First-principles data

According to DFT (r2SCAN), the (103) surface of MoSi (space group P4/nmm) has a workfunction of 4.46 eV.
According to DFT (r2SCAN), ordered AlSb0.5P0.5 (space group I-42d) has a calculated smallest direct gap of 1.51 eV.
At the r2SCAN+rVV10 level, PtTe (space group R-3m) shows an exfoliation energy normalised by in-plane area of 41.3 meV/Å^2 and an E_exf (no vdW term) of 18.6 meV/Å^2.
According to DFT (r2SCAN), ZnSiAsP (space group I212121) has a calculated smallest direct gap of 1.49 eV.
When Gd2O3 (C2/m) is measured, the formation enthalpy is -1815 kJ/mol (B-type). At the r2SCAN+rVV10 level, monoclinic Gd2O3 (space group C2/m) shows an E_form of -3.78 eV/atom.
According to r2SCAN+rVV10, Sn2Cd2Sb3N (space group C2) has an E_form of 0.08 eV/atom.
At the r2SCAN+rVV10 level, GaAg4 (space group I4/m) shows a total magnetic moment per atom of 0.00 Bohr magnetons per atom.
According to r2SCAN+rVV10, SnLa3O (space group Pm-3m) has an incompressibility of 78 GPa.